Formula & Symmetry & Case & Method & Remark & Surface energy σ [J/m²] \\
\hline
RuMoHf₂ (110) surface & P4/mmm & 4.6 Å thick film & r2SCAN+SOC & doubtful: it includes the strain energy of another functional's geometry & 2.27 \\
MoHfGe (100) surface & Pnma & 7.0 Å thick film & vdW-DF2 & doubtful: it includes the strain energy of another functional's geometry & 2.31 \\